Computed values

crystal  case  method  remark  quadrupole coupling constant C_Q of ¹¹⁵In [MHz]  electric field gradient asymmetry parameter
amorphous InGaZnO₄ generated with a cooling rate of 270 K/ps  In atom (bonded to 6 O; 3.25 Å from the defect) at an O vacancy (charge 0; the missing O was bonded to 1 In and 2 Zn; nearest metals Zn at 1.4 Å, In at 1.7 Å, Zn at 1.8 Å, In at 3.2 Å and Zn at 3.5 Å)  DFT (r2SCAN)  such values missed their lab check, which had only other elements; a learned potential made the glass; the structure isn't a minimum in HSE06  147  0.46